Simulation summary

low-density a-InGaZnO$_4$ model with ρ = 5.24 g·cm⁻³, Zn atom (bonded to 4 O; 3.86 Å from the defect) at an O vacancy holding one H (charge -1; as H on metal; the missing O was bonded to 2 In and 2 Zn; nearest metals In at 1.5 Å, In at 2.1 Å, Zn at 2.5 Å, Zn at 2.6 Å and Ga at 3.9 Å)
functional: r²SCAN
remark: such values missed their lab check; a learned potential made the glass; metals trap two of the electrons, and in HSE06 such forms are almost never as stable as charge +1
QCC C_Q for Zn-67: -8.4 MHz
η (EFG): 0.22